Calculations on copper with r2SCAN yield a ΔH_f of 0.00 eV/atom.

Calculations on Sc₉Ga₃O₂ (P-3m1) with r2SCAN yield a largest local moment of 0.26 Bohr magnetons, a saturation magnetization of 0.17 T, an absolute spin polarisation at the Fermi level of 14 % and an energetic preference for ferromagnetism over the lowest-lying alternative ordering of 4 meV per magnetic atom.

Calculations on Sr₅Al₅Sn (P-6m2) with r2SCAN yield a mean atomic volume of 28.8 Å3/atom.

With r2SCAN+rVV10, we obtain for BiGeTe₃ (R-3) a bulk modulus of 24 GPa.